DFT results

| Compound | Space group | Case | Method | Remark | Result |
|---|---|---|---|---|---|
| InGaZnO4 | P2/m | Os on Ga's site, Ga and Zn ordered in rows, charge 0, spin 3/2, about Cs symmetry, nucleus: Ga with 5 O at 1.84 to 2.24 Å, 3.44 Å from the atom with the most spin, mean of 2 alike | PBEsol on HSE06 geometries | the isotropic part lacks core polarization | ⁶⁹Ga isotropic hyperfine coupling 65.9 MHz; dipolar hyperfine coupling T(⁶⁹Ga) (A∥ = A_iso + 2T) 2.44 MHz |
| the aqueous cleavage of the Ta-O bond of TaO(OH)2-OTaO(OH)2 (a cluster model of Ta2O5) by water | - | 1 further explicit water, in pure water, hydrolysis | ωB97M-V/SMD//B3LYP-D4 | this method missed its lab check; the change with temperature is unreliable; rough, as its top isn't a saddle; the metal has fewer neighbors than in many solids, so may react far more easily than its film; the metal may hold too few waters; ωB97M-V's barriers on metals are below measured ones; forms with a further bridge, which can be much lower, were left out | Gibbs free energy barrier at 80 °C (largest rise from the reactants or any preceding minimum) 59.5 kJ/mol; log₁₀(k_TST/s⁻¹) per bond (pure H₂O, 80 °C) 4.1; Gibbs free energy barrier at 160 °C (largest rise from the reactants or any preceding minimum) 61.8 kJ/mol; log₁₀(k_TST/s⁻¹) per bond (pure H₂O, 160 °C) 5.5 |
| a shorted capacitor of polar (Pca21) ZrO2 (001) between Ti-ended TiN(111) electrodes | - | 8 cation planes thick, rock-salt TiN strained to fit the film, abrupt single-domain model, polarization counted from cubic fluorite, with 1/2 N added for each outermost cation at its top interface | TASK on r²SCAN+rVV10 geometries | not checked against measurements; a band edge is near the Fermi level in r2SCAN+rVV10, so carriers may spill into the film; electrons in the film probably pin an interface's barrier; such voltages were far off in lab checks, mostly with the wrong sign | built-in potential difference at zero D field (electron SBH, top minus bottom) 0.28 V |
| wurtzite AlN | P63mc | Mg on Al's site next to Zr on Al's site, charge +1, spin 1/2, about Cs symmetry, nucleus: Al with 4 N at 1.89 to 1.90 Å, 2.85 Å from the atom with the most spin | HSE06 hybrid DFT | rough, as it's sensitive to the k-mesh; the isotropic part lacks core polarization | ²⁷Al isotropic hyperfine coupling constant 9.00 MHz; axial part b of the aluminum-27 hyperfine interaction (A∥ = A_iso + 2b) 0.44 MHz |
| amorphous gallium-zinc oxide (1:2 Ga:Zn) | - | Zn atom (bonded to 5 O; to 4 O without the defect; 3.74 Å from the defect) at interstitial H (charge -1; as a hydroxyl; nearest metals Ga at 2.3 Å, Zn at 2.4 Å, Zn at 2.6 Å, Zn at 2.7 Å and Zn at 3.0 Å) | HSE06 on r²SCAN geometries | such values missed their lab check; a learned potential made the glass; metals trap two of the electrons, and in HSE06 such forms are almost never as stable as charge +1; includes a lasting rearrangement of the glass | ⁶⁷Zn quadrupole coupling constant (C_Q) 14.0 MHz |
| TaB2 (tantalum boride) | No. 191 | molybdenum in an interstitial position | r2SCAN meta-GGA | not checked against measurements; the ideal crystal is unstable in this method; it pushes an atom of B off its site | solution energy of Mo relative to bulk Mo 9.44 eV |
| amorphous In-Ga oxide (In:Ga = 1:5) | - | O atom (bonded to 1 In and 2 Ga at 1.85 to 2.14 Å), defect-free, quenched sample 3 | HSE06 on r²SCAN geometries | such values missed their lab check; a learned potential made the glass | oxygen-17 quadrupolar coupling C_Q 5.77 MHz |
| tetragonal GeO2 | - | cobalt replacing germanium, total spin moment of 2 μB in the -1 charge state and 3 μB in the -2 charge state, with a metastable structure in the -1 charge state | HISS | a lower electronic state was found; such values missed their lab check | emission bandwidth at 0 K for hole capture by a center of charge -2 0.68 eV |
| rock salt AlN with Zn on 12.5% of the cation sites and Sn on 12.5% of the cation sites | - | stress-free, one quasi-random Al36Zn6Sn6N48 cell | r²SCAN+rVV10 | this method missed its lab check | ΔE vs. wurtzite (B4) 397.6 meV per formula unit |
| amorphous SiO2 with a surface OH density of 4.1 nm⁻² | - | intact adsorbed SiMe3F, at a coverage of 0.69/nm² | r²SCAN on r²SCAN+rVV10 geometries | one small patch, and a learned potential made the glass; the surface is metastable, as it has a lower form | change in vacuum level on adsorption (after minus before) -0.11 eV |
| amorphous indium-zinc oxide (5:1 In:Zn) | - | Zn atom (bonded to 4 O; 3.72 Å from the defect) at an O vacancy holding one H (charge +1; as H on metal; the missing O was bonded to 4 In; nearest metals In at 2.0 Å, In at 2.3 Å, In at 2.5 Å, In at 2.9 Å and Zn at 3.4 Å) | r2SCAN meta-GGA | not checked against measurements; a learned potential made the glass; without the cell's charged background, about 0.2 eV higher per unit of positive charge; with the core hole its sign may differ | initial-state contribution to the Zn 1s binding energy shift from the average over Zn atoms in the defect-free film 0.08 eV; initial-state zinc 1s core-electron binding energy minus that of the same atom without the defect 0.01 eV |
| the gas-phase abstraction RhH(CO)4 + F → Rh(CO)4 + HF | - | - | transition-state theory with Eckart tunneling on PBE0-D3(BJ)//ωB97X-D3(BJ) | not checked against measurements; in ωB97M-V at 300 °C it's limited by collisions, so only an upper bound; overstated, as the saddle lies below the reactants | log10 of the high-pressure-limit rate constant (cm³ molecule⁻¹ s⁻¹) at 100 °C -9.3; log10 of the high-pressure-limit rate constant (cm³ molecule⁻¹ s⁻¹) at 200 °C -9.2; log10 of the high-pressure-limit rate constant (cm³ molecule⁻¹ s⁻¹) at 300 °C -9.2; log10 of the high-pressure-limit rate constant (cm³ molecule⁻¹ s⁻¹) at 400 °C -9.1 |